Calculated properties

TiNbVW (F-43m) (+1.5% biaxial strain in the (001) plane, other dimensions held) was studied in PBEsol, where its calculated band-gap energy equals 0.00 eV.

Sr$_6$ZrO$_8$ (Fm-3m, cubic) was studied in DD-RSH-CAM, where its calculated minimum direct band gap equals 6.731 eV.

Within GAM, HfPd$_3$Zn$_2$ (P4/mmm, tetragonal) (constrained to the NbPd$_3$Zn$_2$ lattice) is found to have a density of states within about 0.2 eV of the Fermi energy of 0.447 states/eV per atom.

Within HSEsol, Hg3ZnSeTe3 (R3m) is found to have a calculated band-gap energy of 0.00 eV.

Within r²SCAN, CrO (P4$_2$/mmc, tetragonal) (remark: not the ground state) is found to have an average volume per atom of 11.7 Å^3/atom.

Within HSE06, AgCuIn$_2$Te$_4$ (I-4, tetragonal) (at a pressure of 1 GPa) is found to have a calculated minimum direct band gap of 1.050 eV.

Within PBEsol, Cd4Hg2S3TeSe2 (Cm) is found to have an average volume per atom of 27.5 Å^3/atom.

Within HSE06, Nb$_5$Mo$_3$ (P4/mmm, tetragonal) is found to have a ΔH$_f$ of -0.12 eV atom⁻¹.